{"formula": "As1 Bi2 Se2", "sg": "C2/m", "xc": "r2SCAN+rVV10", "bulk modulus [GPa]": 36}
{"formula": "Hf5 Mn1 Ru4 (001) surface", "sg": "P4/mmm", "xc": "r2SCAN meta-GGA", "surface energy [J/m²]": 1.89}